DFT results

orthorhombic MnFe3O5 in Cmcm; r2SCAN+U; calculated minimum direct band gap: 1.26 eV
orthorhombic BaGd2O4 in Pnma; hybrid DFT (HSE06); calculated minimum direct band gap: 4.70 eV; density ρ: 7.58 g/cm3; energy relative to competing phases: -18 meV per atom
cubic In3GaO6 in Ia-3; hybrid DFT (HSE06); calculated minimum direct band gap: 2.83 eV; calculated E_g (with SOC): 2.75 eV
tetragonal Ag2AlBO4 in I-4; hybrid DFT (HSE06); calculated minimum direct band gap: 2.87 eV
trigonal CaZn4S5 in P3m1; hybrid DFT (HSE06); calculated minimum direct band gap: 2.86 eV
rhombohedral YIn(BO3)2 in R-3; hybrid DFT (HSE06); calculated minimum direct band gap: 6.29 eV
monoclinic RbAgZrTe3 in P2_1/m; hybrid DFT (HSE06); calculated minimum direct band gap: 0.80 eV; calculated E_g (with SOC): 0.57 eV
monoclinic BaTe4O9 in C2/c; hybrid DFT (HSE06); calculated minimum direct band gap: 4.50 eV; calculated E_g (with SOC): 4.31 eV; density ρ: 5.37 g/cm3; energy relative to competing phases: -4 meV per atom